According to hybrid DFT (HSE06), a (0001) slab of Bi2Se3 [R-3c] (6.5 Å film) has a surface energy of 0.27 J/m^2.
At the PET-OMat-S (machine-learned potential) level, the (010) surface of PuCoC2 [Amm2] (4.5 Å film) shows a surface energy of 2.19 J/m^2.
According to MS-B86bl, a (10-11) slab of Li2CaAg2P2 [R-3m] (10.9 Å film) (remark: doubtful: it includes the strain energy of another functional's geometry) has a surface energy of 0.89 J/m^2.
According to MACE-MPA-0 (machine-learned potential), a (100) slab of Ti8In [I4/mmm] (8.9 Å film) has a surface energy of 1.97 J/m^2.
According to SG4, a (100) slab of LaRu2GeP [I4mm] (4.1 Å film) (remark: doubtful: it includes the strain energy of another functional's geometry) has a surface energy of 1.96 J/m^2.
According to rigid-ion Morse (force field), a (10-10) slab of Ti2SnO6 [P-31m] (13.0 Å film) has a surface energy of 2.04 J/m^2.
According to PET-MAD-S 1.6 (machine-learned potential), a (001) slab of SrLaSi3 [Cmcm] (14.1 Å film) has a surface energy of 0.65 J/m^2.
At the PET-OMat-S (machine-learned potential) level, a (11-20) slab of NiTe [R3m] (10.3 Å film) shows a surface energy of 0.43 J/m^2.
At the PET-MAD-S 1.6 (machine-learned potential) level, a (100) slab of Mg2In5Bi [Pbam] (16.9 Å film) (remark: doubtful: the cells may differ in a second way, such as a distortion that only some of them made, so their differences needn't come from the stated change) shows a surface energy of 0.36 J/m^2.
According to PET-OMat-S (machine-learned potential), a (010) slab of CdZn2Te3 [Imm2] (13.2 Å film) has a surface energy of 0.23 J/m^2.
According to DFT (r2SCAN), a (0001) slab of Pt7Ag2 [P-31m] (20.7 Å film) has a surface energy of 1.35 J/m^2.
At the MEAM (force field) level, a (311) slab of L12 Ni3Al (6.4 Å film) shows a surface energy of 2.08 J/m^2.
At the DFT-LDA level, a (010) slab of Sc2Te3 [C2/m] (6.1 Å film) (remark: doubtful: it includes the strain energy of another functional's geometry) shows a surface energy of 0.55 J/m^2.
At the DFT (r2SCAN) level, a (10-10) slab of La3BiSe2 [P-3m1] (7.6 Å film) shows a surface energy of 0.99 J/m^2.
According to rev-vdW-DF2, the (001) surface of InHBr [C2/m] (17.9 Å film) has a surface energy of 0.16 J/m^2.
At the mBEEF level, a (11-20) slab of Ga3AlP3Sb [R3m] (4.0 Å film) (remark: doubtful: it includes the strain energy of another functional's geometry) shows a surface energy of 0.52 J/m^2.
According to DFT (r2SCAN), a (11-20) slab of Mn2Fe5Co [P-6m2] (3.7 Å film) (remark: doubtful) has a surface energy of 1.85 J/m^2.
At the BEEF-vdW level, a (001) slab of Ta2WMn [Pmma] (8.8 Å film) (remark: doubtful: it includes the strain energy of another functional's geometry) shows a surface energy of 3.11 J/m^2.
According to MACE-MPA-0 (machine-learned potential), a (10-11) slab of CaMg2P2O8 [P-3] (11.5 Å film) has a surface energy of 0.58 J/m^2.
At the BLYP level, the (101) surface of MgLa3Y2 [P4/mmm] (10.6 Å film) (remark: doubtful: it includes the strain energy of another functional's geometry) shows a surface energy of 0.74 J/m^2.
At the DFT (PBEsol) level, the (110) surface of W8Mo [I4/mmm] (20.0 Å film) shows a surface energy of 3.56 J/m^2.
According to hybrid DFT (HSE06), the (110) surface of Ta4Nb2C5 [C2/m] (9.0 Å film) (remark: doubtful: it includes the strain energy of another functional's geometry) has a surface energy of 3.09 J/m^2.
According to hybrid DFT (HSE06), a (010) slab of Li3SbNi2O6 [C2/m] (13.4 Å film) has a surface energy of 1.23 J/m^2.
At the r²SCAN+SOC level, a (100) slab of KInTe2 [I4/mcm] (17.1 Å film) shows a surface energy of 0.19 J/m^2.
According to DFT (r2SCAN), the (11-20) surface of NaLi4NBr2 [R-3m] (7.6 Å film) has a surface energy of 0.32 J/m^2.
At the mBEEF level, the (100) surface of SrO3 [Aea2] (14.7 Å film) (remark: doubtful: it includes the strain energy of another functional's geometry) shows a surface energy of 0.53 J/m^2.
According to HSEsol+SOC, a (001) slab of LuPtAl [Pnma] (11.5 Å film) (remark: doubtful: it includes the strain energy of another functional's geometry) has a surface energy of 1.85 J/m^2.
At the DFT (r2SCAN) level, a (100) slab of Ti6RuFe [I4/mmm] (8.5 Å film) shows a surface energy of 2.02 J/m^2.
According to mBEEF, a (11-20) slab of CeAgGe [P63mc] (9.0 Å film) (remark: doubtful: it includes the strain energy of another functional's geometry) has a surface energy of 0.96 J/m^2.
According to DFT (r2SCAN), a (010) slab of Ga3NP2 [Imm2] (21.9 Å film) has a surface energy of 0.91 J/m^2.
At the PET-OMat-S (machine-learned potential) level, a (0001) slab of Pd2Se3 [R-3c] (8.2 Å film) shows a surface energy of 0.19 J/m^2.
At the hybrid DFT (HSE06) level, a (100) slab of Mo2Rh2Pt5 [C2/m] (16.5 Å film) (remark: doubtful: it includes the strain energy of another functional's geometry) shows a surface energy of 2.30 J/m^2.